Computed values

- underdense amorphous InGaZnO₄ of density 5.53 g/cm³, O atom (bonded to 3 In at 2.00 to 2.10 Å), defect-free, quenched sample 3: HSE06 on r²SCAN geometries (remark: such values missed their lab check; a learned potential made the glass) quadrupole coupling C_Q of ¹⁷O 6.49 MHz